We ran r2SCAN, quasi-harmonic to first order on Fe6Ga in No. 166 and found that its r²SCAN orientation-averaged coefficient of linear thermal expansion at 300 K is 12.3 ppm/K, its r²SCAN mean coefficient of linear thermal expansion (CLTE) between 300 and 1000 K is 13.3 ppm/K, its mode-averaged Grüneisen parameter at 300 K calculated with the r²SCAN functional is 1.88 and its r2SCAN thermal pressure coefficient at 300 K is 6.00 MPa/K.
We ran r²SCAN on the (10-11) surface plane of RaGa2O4 in No. 173 (remark: may be polar) and found that its surface energy per unit area is 1.32 J m-2.
We ran AMSET without the carriers' screening of phonons (r2SCAN's bands fitted to HSE06's, with spin-orbit coupling) on Cu2SiSe3 in No. 9 and found that its μ_h (AMSET, 600 K) is 44 cm²/Vs, its peak thermoelectric power factor (PF) for holes calculated with AMSET at 600 K is 27.4 μW/(cm K²), its p-type Seebeck coefficient S (10¹⁹ cm⁻³, 600 K, AMSET) is 429 μV/K, its ZT_max (p-type, T = 600 K, κ_ph assumed) is 0.92, its hole mobility μ_h at 600 K along the second-highest-mobility axis (AMSET) is 21 cm²/Vs and its polar optical phonon scattering rate of holes in the pure crystal at 600 K is 51.8 per ps.
When the (310) surface plane of Sc4TiN4 in No. 87 is calculated with r²SCAN, the E_vac − E_F is 2.39 eV.
When Cu2ZnSiSe2S2 in Pc (temperature: 300) is calculated with HSE, the HSE06 BTE lattice thermal conductivity κ_L in the best-conducting direction at 300 K is 4.32 W/m-K, the direction-averaged LTC in the isotopically pure limit at 300 K (phonon BTE at the HSE06 level) is 4.21 W/m-K, the 4ph share of the total scattering rate of heat-carrying phonons at 300 K (HSE06 phonon BTE) is 12.0 %, the Λ_50 at 300 K (phonon BTE, HSE06) is 162.1 nm, the phonon thermal conductivity along a at 300 K from the BTE with HSE06 force constants is 4.06 W/m-K and the HSE06-BTE κ_l ∥ b at 300 K is 4.19 W/m-K.
When Mn4FeAl5 in No. 123 is calculated with r²SCAN, the V/N is 13.7 Å³/atom.
When Ac2MnO5 in No. 62 is calculated with r²SCAN (remark: without scattering by spins), the lattice thermal conductivity along the a axis at 300 K from the Boltzmann transport equation with r2SCAN is 1.64 W/m-K, the κ_L along b at 300 K (r2SCAN, phonon BTE) is 2.42 W/m-K, the lattice thermal conductivity κ_L in the c direction at 300 K from the phonon BTE with the r2SCAN functional is 1.22 W/m-K, the isotope-pure κ_ph at T = 300 K, averaged over directions (BTE, r2SCAN) is 1.77 W/m-K and the r2SCAN-BTE phonon thermal conductivity at 300 K, maximised over all directions is 2.42 W/m-K.
When Pb2TeBr2 in No. 12 is calculated with HSEsol, the formation energy from the elements is -0.69 eV per atom.